- ZrCoBi (F-43m): r2SCAN+rVV10 calculated density 10.19 g/cm3, energy relative to competing phases -93 meV per atom, atomization energy per atom 4.94 eV per atom
- lithium aluminum oxide (LiAlO$_{2}$) (#122): r²SCAN calculated density 2.72 g/cm3, energy relative to competing phases 30 meV per atom, atomization energy per atom 5.65 eV per atom [lab value: LiAlO2 (γ, P41212): density = 2.56 g/cm³ (theoretical density)]
- pyrochlore Lu$_{2}$Mn$_{2}$O$_{7}$: r²SCAN calculated density 8.08 g/cm3, energy relative to competing phases -81 meV per atom, atomization energy per atom 6.11 eV per atom
- AcVO$_{4}$ (#14): r2SCAN+U calculated density 6.34 g/cm3, energy relative to competing phases -266 meV per atom
- ScCu$_{3}$Ga$_{2}$ (#194): r²SCAN calculated density 7.20 g/cm3, energy relative to competing phases 35 meV per atom, atomization energy per atom 3.88 eV per atom, electronic DOS g(E$_{F}$) 0.30 per eV per atom
- La$_{4}$AuIn$_{12}$ (#229): r²SCAN calculated density 7.88 g/cm3, energy relative to competing phases 4 meV per atom, atomization energy per atom 3.41 eV per atom, electronic DOS g(E$_{F}$) 0.44 per eV per atom
- Ca2LaPt2 (R-3): r²SCAN calculated density 7.67 g/cm3, energy relative to competing phases 39 meV per atom, atomization energy per atom 4.85 eV per atom, electronic DOS g(E$_{F}$) 0.64 per eV per atom
- ScPd$_{5}$Al$_{2}$ (#139): r²SCAN calculated density 8.77 g/cm3, energy relative to competing phases -47 meV per atom, atomization energy per atom 4.91 eV per atom, electronic DOS g(E$_{F}$) 0.23 per eV per atom
- RbNa$_{2}$FeO$_{3}$ (#62): r2SCAN+U calculated density 3.67 g/cm3, energy relative to competing phases -11 meV per atom
- ThB$_{2}$C (#166): r²SCAN calculated density 8.89 g/cm3, energy relative to competing phases -7 meV per atom, atomization energy per atom 7.06 eV per atom, electronic DOS g(E$_{F}$) 0.17 per eV per atom
- L12-ordered CoPt$_{3}$: r²SCAN calculated density 18.44 g/cm3, energy relative to competing phases -3 meV per atom, atomization energy per atom 5.58 eV per atom, electronic DOS g(E$_{F}$) 0.79 per eV per atom
- Cu2BeGeSe4 (I-4): r²SCAN calculated density 5.38 g/cm3, energy relative to competing phases 8 meV per atom, atomization energy per atom 3.65 eV per atom